Simulation summary

At the transition-state theory on PBE0-D3(BJ) level, the gas-phase reaction Se(NMe2)2 → SeH(NMe2) + MeN=CH2 (remark: not checked against measurements) shows a log10[k∞(200 °C)/s⁻¹] of -6.7, a log10[k∞(300 °C)/s⁻¹] of -3.1 and a log10[k∞(400 °C)/s⁻¹] of -0.5.

According to transition-state theory on r2SCAN-D4//PBE0-D3(BJ), the gas-phase reaction SiH2Br2 → SiBr2 + H2 (remark: not checked against measurements) has a log10[k∞(200 °C)/s⁻¹] of -16.9, a log10[k∞(300 °C)/s⁻¹] of -11.5 and a log10[k∞(400 °C)/s⁻¹] of -7.8.

According to transition-state theory on ωB97M-V//PBE0-D3(BJ), the gas-phase reaction Ta(NMe2)5 → TaH(NMe2)4 + MeN=CH2 (remark: not checked against measurements; the saddle lies below the separated products) has a log10[k∞(200 °C)/s⁻¹] of -3.7, a log10[k∞(300 °C)/s⁻¹] of -0.8 and a log10[k∞(400 °C)/s⁻¹] of 1.3.

At the transition-state theory on CCSD(T)//PBE0-D3(BJ) level, the gas-phase reaction PH2(NEtMe) → PH + HNEtMe (remark: not checked against measurements; the products need a change of spin) shows a log10[k∞(200 °C)/s⁻¹] of -10.6, a log10[k∞(300 °C)/s⁻¹] of -6.4 and a log10[k∞(400 °C)/s⁻¹] of -3.5.

According to transition-state theory on PBE0-D3(BJ), the gas-phase reaction MoHBr4 → MoBr3 + HBr (remark: not checked against measurements; the products need a change of spin) has a log10[k∞(200 °C)/s⁻¹] of 2.2, a log10[k∞(300 °C)/s⁻¹] of 4.3 and a log10[k∞(400 °C)/s⁻¹] of 5.7.

According to transition-state theory on r2SCAN-D4//PBE0-D3(BJ), the gas-phase reaction SbH2(SMe) → SbH + MeSH (remark: not checked against measurements; the products need a change of spin) has a log10[k∞(200 °C)/s⁻¹] of -2.6, a log10[k∞(300 °C)/s⁻¹] of 0.2 and a log10[k∞(400 °C)/s⁻¹] of 2.2.

According to transition-state theory on r2SCAN-D4//PBE0-D3(BJ), the gas-phase reaction SnMe3(nPr) → SnHMe3 + propene (remark: not checked against measurements) has a log10[k∞(200 °C)/s⁻¹] of -18.9, a log10[k∞(300 °C)/s⁻¹] of -13.3 and a log10[k∞(400 °C)/s⁻¹] of -9.3.

According to transition-state theory on PBE0-D3(BJ), the gas-phase reaction WO2(OiPr)2 → WO2H(OiPr) + Me2CO (remark: not checked against measurements) has a log10[k∞(200 °C)/s⁻¹] of -6.8, a log10[k∞(300 °C)/s⁻¹] of -3.2 and a log10[k∞(400 °C)/s⁻¹] of -0.7.

According to transition-state theory on r2SCAN-D4//PBE0-D3(BJ), the gas-phase reaction ZnH(OEt) → ZnH2 + MeCHO (remark: not checked against measurements) has a log10[k∞(200 °C)/s⁻¹] of -1.1, a log10[k∞(300 °C)/s⁻¹] of 1.4 and a log10[k∞(400 °C)/s⁻¹] of 3.2.

At the transition-state theory on PBE0-D3(BJ) level, the gas-phase reaction Zn(nPr)2 → ZnH(nPr) + propene (remark: not checked against measurements) shows a log10[k∞(200 °C)/s⁻¹] of -6.4, a log10[k∞(300 °C)/s⁻¹] of -2.9 and a log10[k∞(400 °C)/s⁻¹] of -0.4.

At the transition-state theory on ωB97M(2)//PBE0-D3(BJ) level, the gas-phase reaction Si(OEt)4 → Si(OH)(OEt)3 + C2H4 (remark: not checked against measurements) shows a log10[k∞(200 °C)/s⁻¹] of -15.0, a log10[k∞(300 °C)/s⁻¹] of -9.8 and a log10[k∞(400 °C)/s⁻¹] of -6.2.

According to transition-state theory on r2SCAN-D4//PBE0-D3(BJ), the gas-phase reaction Al(NiPr2)3 → Al(NHiPr)(NiPr2)2 + propene (remark: not checked against measurements) has a log10[k∞(200 °C)/s⁻¹] of -16.0, a log10[k∞(300 °C)/s⁻¹] of -11.0 and a log10[k∞(400 °C)/s⁻¹] of -7.4.

At the transition-state theory on ωB97M(2)//PBE0-D3(BJ) level, the gas-phase reaction SbH2Et → SbH + C2H6 (remark: not checked against measurements; the products need a change of spin) shows a log10[k∞(200 °C)/s⁻¹] of -6.6, a log10[k∞(300 °C)/s⁻¹] of -3.0 and a log10[k∞(400 °C)/s⁻¹] of -0.5.

At the transition-state theory on PBE0-D3(BJ) level, the gas-phase reaction Al(OEt)3 → Al(OH)(OEt)2 + C2H4 (remark: not checked against measurements) shows a log10[k∞(200 °C)/s⁻¹] of -15.2, a log10[k∞(300 °C)/s⁻¹] of -10.0 and a log10[k∞(400 °C)/s⁻¹] of -6.4.

At the transition-state theory on ωB97M(2)//PBE0-D3(BJ) level, the gas-phase reaction TiCl3(NEtMe) → TiHCl3 + MeN=CHMe (remark: not checked against measurements; the saddle lies below the separated products) shows a log10[k∞(200 °C)/s⁻¹] of -10.4, a log10[k∞(300 °C)/s⁻¹] of -6.3 and a log10[k∞(400 °C)/s⁻¹] of -3.4.

According to transition-state theory on PBE0-D3(BJ), the gas-phase reaction TiCp(NMe2)3 → TiCpH(NMe2)2 + MeN=CH2 (remark: not checked against measurements) has a log10[k∞(200 °C)/s⁻¹] of -11.5, a log10[k∞(300 °C)/s⁻¹] of -7.3 and a log10[k∞(400 °C)/s⁻¹] of -4.4.

According to transition-state theory on ωB97M(2)//ωB97M-V, the gas-phase reaction PH2(CF3) → PH + CHF3 (remark: not checked against measurements; the program warned about an electronic state; the products need a change of spin) has a log10[k∞(200 °C)/s⁻¹] of -20.5, a log10[k∞(300 °C)/s⁻¹] of -14.5 and a log10[k∞(400 °C)/s⁻¹] of -10.4.

At the transition-state theory on r2SCAN-D4//PBE0-D3(BJ) level, the gas-phase reaction GeMe3(NEtMe) → GeMe3(NHMe) + C2H4 (remark: not checked against measurements) shows a log10[k∞(200 °C)/s⁻¹] of -14.3, a log10[k∞(300 °C)/s⁻¹] of -9.5 and a log10[k∞(400 °C)/s⁻¹] of -6.1.

According to transition-state theory on ωB97M(2)//PBE0-D3(BJ), the gas-phase reaction Sb(NEtMe)3 → SbH(NEtMe)2 + MeN=CHMe (remark: not checked against measurements) has a log10[k∞(200 °C)/s⁻¹] of -14.3, a log10[k∞(300 °C)/s⁻¹] of -9.4 and a log10[k∞(400 °C)/s⁻¹] of -6.0.

At the transition-state theory on r2SCAN-D4//PBE0-D3(BJ) level, the gas-phase reaction Y(iBu)3 → YH(iBu)2 + Me2C=CH2 (remark: not checked against measurements; the saddle lies below the separated products) shows a log10[k∞(200 °C)/s⁻¹] of 7.2, a log10[k∞(300 °C)/s⁻¹] of 8.3 and a log10[k∞(400 °C)/s⁻¹] of 9.1.

According to transition-state theory on r2SCAN-D4//PBE0-D3(BJ), the gas-phase reaction SnMe3(NEt2) → SnHMe3 + EtN=CHMe (remark: not checked against measurements) has a log10[k∞(200 °C)/s⁻¹] of -11.7, a log10[k∞(300 °C)/s⁻¹] of -7.3 and a log10[k∞(400 °C)/s⁻¹] of -4.2.

At the transition-state theory on r2SCAN-D4//PBE0-D3(BJ) level, the gas-phase reaction SiF3(OEt) → SiHF3 + MeCHO (remark: not checked against measurements) shows a log10[k∞(200 °C)/s⁻¹] of -19.1, a log10[k∞(300 °C)/s⁻¹] of -13.4 and a log10[k∞(400 °C)/s⁻¹] of -9.4.

At the transition-state theory on r2SCAN-D4//PBE0-D3(BJ) level, the gas-phase reaction SiCl3(O2CH) → SiHCl3 + CO2 (remark: not checked against measurements) shows a log10[k∞(200 °C)/s⁻¹] of -11.0, a log10[k∞(300 °C)/s⁻¹] of -6.8 and a log10[k∞(400 °C)/s⁻¹] of -3.9.

At the transition-state theory on ωB97M-V//PBE0-D3(BJ) level, the gas-phase reaction SiH3(CH2tBu) → SiH2 + neopentane (remark: not checked against measurements) shows a log10[k∞(200 °C)/s⁻¹] of -18.6, a log10[k∞(300 °C)/s⁻¹] of -13.0 and a log10[k∞(400 °C)/s⁻¹] of -9.0.

According to transition-state theory on CCSD(T)//PBE0-D3(BJ), the gas-phase reaction PH2Me → PH + CH4 (remark: not checked against measurements; the products need a change of spin) has a log10[k∞(200 °C)/s⁻¹] of -14.8, a log10[k∞(300 °C)/s⁻¹] of -9.7 and a log10[k∞(400 °C)/s⁻¹] of -6.2.

At the transition-state theory on ωB97M-V//PBE0-D3(BJ) level, the gas-phase reaction BiH2(NMe2) → BiH3 + MeN=CH2 (remark: not checked against measurements) shows a log10[k∞(200 °C)/s⁻¹] of -16.3, a log10[k∞(300 °C)/s⁻¹] of -11.1 and a log10[k∞(400 °C)/s⁻¹] of -7.4.

At the transition-state theory on r2SCAN-D4//PBE0-D3(BJ) level, the gas-phase reaction SnMe3(NHtBu) → SnMe3(NH2) + Me2C=CH2 (remark: not checked against measurements) shows a log10[k∞(200 °C)/s⁻¹] of -15.1, a log10[k∞(300 °C)/s⁻¹] of -10.1 and a log10[k∞(400 °C)/s⁻¹] of -6.6.

According to transition-state theory on PBE0-D3(BJ), the gas-phase reaction GeH3I → GeH2 + HI (remark: not checked against measurements; the saddle lies below the separated products) has a log10[k∞(200 °C)/s⁻¹] of -8.6, a log10[k∞(300 °C)/s⁻¹] of -4.2 and a log10[k∞(400 °C)/s⁻¹] of -1.4.

According to transition-state theory on ωB97M-V//PBE0-D3(BJ), the gas-phase reaction ZnH(NMe2) → Zn + HNMe2 (remark: not checked against measurements; spin-contaminated) has a log10[k∞(200 °C)/s⁻¹] of -14.7, a log10[k∞(300 °C)/s⁻¹] of -9.7 and a log10[k∞(400 °C)/s⁻¹] of -6.3.

At the transition-state theory on r2SCAN-D4//PBE0-D3(BJ) level, the gas-phase reaction GeH3(tBu) → GeH4 + Me2C=CH2 (remark: not checked against measurements) shows a log10[k∞(200 °C)/s⁻¹] of -28.3, a log10[k∞(300 °C)/s⁻¹] of -21.0 and a log10[k∞(400 °C)/s⁻¹] of -15.8.

According to transition-state theory on ωB97M-V//PBE0-D3(BJ), the gas-phase reaction BiH2(OEt) → BiH2(OH) + C2H4 (remark: not checked against measurements) has a log10[k∞(200 °C)/s⁻¹] of -14.7, a log10[k∞(300 °C)/s⁻¹] of -9.7 and a log10[k∞(400 °C)/s⁻¹] of -6.2.

According to transition-state theory on ωB97M-V//PBE0-D3(BJ), the gas-phase reaction SiMe3(OiPr) → SiMe3(OH) + propene (remark: not checked against measurements) has a log10[k∞(200 °C)/s⁻¹] of -15.0, a log10[k∞(300 °C)/s⁻¹] of -9.9 and a log10[k∞(400 °C)/s⁻¹] of -6.3.